First-principles data

Crystal  Space group  Case  Theory  Remark  Result
Ta(NtBu)(NEt2)3 adsorbed on amorphous HfO2 with 6.7 OH per nm²  -  coverage 0.42 per nm², intact  rev-vdW-DF2//r2SCAN+rVV10  not checked against measurements; one small patch, and a learned potential made the glass; at best metastable, as a reacted form is lower in r2SCAN+rVV10  adsorption energy (negative if bound) -1.20 eV
clean tungsten (110) surface  -  ZrCl4 adsorbed on a full inhibitor layer of butanethiol (bound by BuSH → C4H9* + S* + ½ H2; 2.7 per nm²), 1.48 nm² cell  optB88-vdW//r2SCAN+rVV10  not checked against measurements  ΔE$_{ads}$ for the molecularly adsorbed state (negative = stable) -1.22 eV
gas-phase dissociation In(EtCp)Me⁺ → InMe + EtCp⁺  -  -  ωB97M-V//ωB97X-D3(BJ)  not checked against measurements; a ground state's spin is unsure  fragmentation energy at 0 K 3.39 eV
the aqueous cleavage of the Si-O bond of Si(OH)3-OAs(OH)2 (a cluster model of arsenic-doped oxide) by HF with H3O⁺  -  3 further explicit waters, etchant at 1 mol/L, its parts already together, associative path  ωB97M-V/SMD//B3LYP-D4  this method missed its lab check  E$_{el}$(INT3, adduct) − E$_{el}$(separated reactants) -62.7 kJ mol⁻¹; E$_{el}$(TS4, Si–O cleavage) − E$_{el}$(separated reactants) -48.5 kJ mol⁻¹; electronic energy of the post-reactive complex measured from the reactants at infinite separation -79.6 kJ mol⁻¹
wurtzite AlN with Zn on 8.33% of the cation sites and Hf on 8.33% of the cation sites  -  stress-free, one quasi-random Al40Zn4Hf4N48 cell  DFT (PBEsol)  not checked against measurements  a-axis length 3.169 Å; c lattice parameter 5.012 Å
aqueous cleavage of the Si-O bond of Si(OH)2-O in the ring Si(OH)2O(SiH2O)4 (a cluster model of SiO2) by water (helped by H3PO4)  -  3 further explicit waters, etchant at 1 mol/L, an alternative to the lowest path found, associative path  LC-ωPBE-D3(BJ)/SMD//B3LYP-D4  this method missed its lab check  activation free energy at 25 °C (largest rise from the reactants or any earlier minimum) 83.5 kJ mol⁻¹
substitutional fluorine impurity (F_O) in amorphous In-Ga-Zn-O of composition In:Ga:Zn = 2:1:3  -  at an O site originally bonded to Zn at 1.88 Å, Zn at 1.92 Å, In at 2.04 Å, Fermi level at the conduction band minimum, against ½F2 and ½O2  HSE06 hybrid DFT  a learned potential made the glass; not checked against measurements; one site in one model  formation energy in charge state +1 -1.08 eV; formation energy in charge state -1 0.40 eV
surface reaction WF6* + SiI3* ⟶ WF5* + SiFI3* on the Si-terminated tetragonal WSi2(112) slab  -  -  harmonic transition-state theory on rev-vdW-DF2  this method missed its lab check on barriers; DFT didn't follow the whole path; further bonds break past the saddle  log10 k$_{fwd}$ (s⁻¹ per site, unit coverages) at 200 °C 3.0; log10 k$_{fwd}$ (s⁻¹ per site, unit coverages) at 300 °C 4.7; log10 k$_{fwd}$ (s⁻¹ per site, unit coverages) at 400 °C 5.8; log10 of the backward rate constant in site⁻¹ s⁻¹ at 300 °C and unit coverages 7.0
clean Ge(100)-p(2×2) with buckled dimers  -  recoil ejection of Ge from the surface, kick along the outward normal to the Ge atom, which has 3 Ge-Ge bonds to the surface and is outermost, 1.28 nm² cell at 0 K, one trajectory after a recoil of 6.674 eV  r2SCAN molecular dynamics  -  PE gain (t = 144.48 fs) 5.11 eV; PE gain (t = 177.44 fs) 5.41 eV; PE gain (t = 224.69 fs) 5.62 eV
a-Al$_{2}$O$_{3}$ (7.2 OH/nm²)  -  MoCl5 adsorbed on a full inhibitor layer of benzenethiol (bound by PhSH + OH* → C6H5S* + H2O; 2.7 per nm²), 1.11 nm² cell  optB88-vdW//r2SCAN+rVV10  not checked against measurements; one patch of a glass that a learned potential made; the slab has a lower form  ΔE$_{ads}$ for the molecularly adsorbed state (negative = stable) -1.79 eV
RuCl3 adsorbed at the Ru/Si-terminated (110) face of CsCl-type RuSi  -  -  optB88-vdW//rev-vdW-DF2  the same calculation in rev-vdW-DF2 missed its lab check on binding energies  harmonic Gibbs free energy of adsorption at 10 Pa and 200 °C -2.74 eV; harmonic Gibbs free energy of adsorption at 10 Pa and 300 °C -2.43 eV; harmonic Gibbs free energy of adsorption at 10 Pa and 400 °C -2.13 eV
ScHCl  No. 166  r2SCAN structure  DFT (PBEsol)  without dispersion, so weakly bound layers or chains may lie too far apart  v$_{F}$ (Fermi-surface average) 2.58 ×10⁵ m/s
amorphous In-Ga-Zn-O (In:Ga:Zn = 3:1:2)  -  Zn atom (neighbours O at 1.84, 1.93 and 1.96 Å; nearest metal In at 2.84 Å; 2.28 Å from the defect) at an O vacancy (charge +2; the missing O was bonded to 1 In, 1 Ga and 2 Zn; nearest metals Zn at 2.3 Å, In at 2.7 Å, Zn at 2.7 Å, Ga at 2.9 Å and Ga at 3.3 Å)  HSE06 ΔSCF on r2SCAN geometries  not checked against measurements; a learned potential made the glass; without the cell's charged background, about 0.2 eV higher per unit of positive charge  Zn 2p BE shift vs. mean Zn BE of the defect-free film 0.73 eV
a-SiO$_{2}$ with 4.1 OH/nm²  -  reaction O-H* + O-Hf(NEt2)3* → (O)2Hf(NEt2)2* + HNEt2 (later ligand exchange; following O-H* + Hf(NEt2)4 → O-Hf(NEt2)3* + HNEt2; the grafted Hf is bonded to one O of the surface), 1.45 nm² cell  r2SCAN+rVV10  one patch of a glass that a learned potential made  d(H–N) at the TS (bond formed) 1.45 Å; d(Hf–O) at the TS (bond formed) 2.54 Å; TS bond length of the O–H bond that is cleaved 1.10 Å; TS bond length of the Hf–N bond that is cleaved 2.14 Å; lower bound on the imaginary frequency of the transition state 308 1/cm
an O vacancy holding one H in amorphous Ga-Zn oxide (Ga:Zn = 1:1)  -  charge 0, with H bonded to Zn at 1.62 Å, Zn at 1.70 Å, and 2.59 Å from the nearest O  r2SCAN meta-GGA  a learned potential made the glass  QTAIM charge of H -0.39 e
single Sb_Si defect in the first atomic layer of Co/Si-terminated CoSi(100)  -  -  rev-vdW-DF2  this method missed its lab check on pure metals; the clean slab may be magnetic  substitution energy E$_{sub}$ with SbH$_{3}$ gas minus 3/2 H$_{2}$ as the Sb reservoir and solid Si as the Si reservoir -1.57 eV